First-principles data

Q: What does HSE12s give for L12 MnNi3 (space group Pm-3m) (-1.6% biaxial strain in the (001) plane)?
A: The N(E) within ~0.2 eV of EF is 0.298 states/eV per atom, the spin polarisation near the Fermi level is -38.52 %, the highest spin magnetic moment among all atomic sites is 4.211 μ_B, the energy difference ΔE with respect to the unstrained lattice is -34.58 meV atom⁻¹ and the average in-plane stress (σxx + σyy)/2 (tensile > 0) is 3.441 GPa.
Experimentally, unstrained MnNi3 (Pm-3m) has an ordered moment of 3.18 μB (powder, for Mn, ordered, W = 0.905, neutron diffraction).

Task: estimate the SG4 result for Be2Zn2Te3S (space group Pm).
Answer: enthalpy of formation -0.40 eV atom⁻¹

Task: estimate the HSE06 result for Au2ScMgSi2 (space group P-6m2).
Answer: volume per atom 17.5 Å³/atom

Task: estimate the PBEsol result for OsRuP4 (space group P2/m).
Answer: transverse sound velocity vt of the polycrystalline aggregate 4.427 km s⁻¹ and Debye temperature derived from elastic moduli 598.2 K